Crystal  Space group  Theory  Remark  Incompressibility [GPa]
CrFe2Pd8  C2/m  DFT-PBEsol  not the ground state  185
Cs2ZnSnTe2Se2  C2, #5  DFT (r2SCAN)  -  19
Hf4P5  I4/m, #87  PET-MAD-S 1.6 (machine-learned potential)  -  107
CoPtCu4Al  Pm, #6  MACE-MPA-0 (machine-learned potential)  -  146
Pt2Cu5  C2/c, #15  MEAM (force field)  -  163
Al4As3P  Pm-3m, #221  DFT-PBEsol  -  93
TaVWSi6  Fmm2  PET-OMAD-S (machine-learned potential)  -  187
Cs3Ag3P2  R-3m  DFT-PBEsol  -  24
RhCo5Ni2  Pmmn  PET-OMat-S (machine-learned potential)  -  165
TiMoSi  P-62m, #189  DFT-PBEsol  -  198
AlGa3O4  C2, #5  DFT-PBEsol  -  100
RbAg3Te2  C2/m  DFT-PBEsol  -  13
MgAuSb  F-43m, #216  DFT-PBEsol  -  80
MoPt3Ni3  P63/m  DFT-PBEsol  -  266
ZrSi2O6  C2/c, #15  DFT-PBEsol  -  94
Nb2VCr21  C2/m, #12  DFT-PBEsol  -  263
Ta5Mo4  I4/mmm, #139  PET-OMat-S (machine-learned potential)  -  218
KSr2BiO5  Immm, #71  MACE-MPA-0 (machine-learned potential)  -  76
WCo2Ni  I4/mmm, #139  hybrid DFT (HSE06)  -  302
La2Zn3AlGe4  P-4m2, #115  hybrid DFT (HSE06)  -  74
YSiGeTaO8  I-4m2, #119  MACE-MPA-0 (machine-learned potential)  -  179
PbSn3Te2Se2  Cmmm, #65  DFT (r2SCAN)  -  47
CoPtCu3  Cm, #8  EAM (force field)  -  145
Sn2Ge3SeTe4  R3m  MACE-MPA-0 (machine-learned potential)  -  28